DFT results

triclinic TiSnO2F4 [P-1, no. 2] was studied in r2SCAN+rVV10, where its calculated band gap equals 4.0 eV.

Within r²SCAN, orthorhombic Tc3Co [Pmm2, no. 25] is found to have a bulk elastic modulus of 283 GPa.

orthorhombic NaCa2SmS4 [Cmmm, no. 65] was studied in r²SCAN (remark: 4f moments left out), where its net magnetic moment μ equals 0.0 μ_B/atom.

Within SCAN, MgZn2Be2Te5 [P-4m2] is found to have a V/N of 27 A^3/atom.

triclinic Sr7Pd8AuF48 [P-1, no. 2] was studied in HSE06, where its density equals 4.05 g/cm³ and its energy relative to competing phases equals 5 meV per atom.

Within r2SCAN+rVV10, Ga15PbSnSb15 [Cm] is found to have an E_form of -0.2 eV per atom.

Within r²SCAN, tetragonal Zr2TaSi [P4_2/n, no. 86] is found to have an E_form of -0.5 eV per atom.

WF6 [Pnma] was studied in r2SCAN+rVV10, where its density equals 5.24 g/cm³, its energy relative to competing phases equals -532 meV per atom and its energy of cohesion equals 4.84 eV per atom. In experiments on it, the density is 4.56 g/cm³ (orthorhombic).

Within the study of adsorption in HSE06+D4 (starting from r2SCAN's structures), the (001) surface plane of monoclinic Ni3Sn4 [C2/m, no. 12] is found to have an adsorption energy of hydrogen from HSE06 with the D4 dispersion correction of -0.27 eV.

Within DD-r2SCANH, hexagonal BeSi2C3 [P6_3/mmc, no. 194] is found to have a calculated band gap of 1.9 eV.

Within r2SCAN+rVV10, tetragonal ordered Hf0.3125Ti0.6875O2 [I-4m2, no. 119] is found to have a modulus of elasticity in shear of 53 GPa and a Young's modulus of elasticity of 147 GPa.

tetragonal SrCuO2 was studied in r2SCAN+U, where its modulus of elasticity in shear equals 74 GPa and its Young's modulus of elasticity equals 185 GPa.

Within r²SCAN, NaPtCu [Imma] is found to have a modulus of elasticity in shear of 50 GPa and a Young's modulus of elasticity of 128 GPa.

Within r2SCAN+rVV10, GaAlTe2 [I4/mcm] is found to have an E_form of -0.3 eV per atom.

The (10-14) surface plane of rhombohedral LaDyAl2O6 [R32, no. 155] was studied in r²SCAN, where its specific surface energy equals 1.5 J m⁻².

orthorhombic Ru2Pt3Au2 [Pnma, no. 62] was studied in r²SCAN, where its V/N equals 15 A^3/atom.